Calculations on Re incorporated on the Sb sublattice in orthorhombic Sb2Se3 (Wyckoff position 4c, coordinated by 5 Se at an average distance of 2.84 Å) with DD-RSH-CAM (remark: this charge state isn't settled) yield a Re–Se nearest-neighbour bond length for charge 0 of 2.40 Å, a displacement of Re from the lattice site in charge state 0 of 0.28 Å, a Re–Se nearest-neighbour bond length for charge -1 of 2.40 Å and a displacement of Re from the lattice site in charge state -1 of 0.27 Å.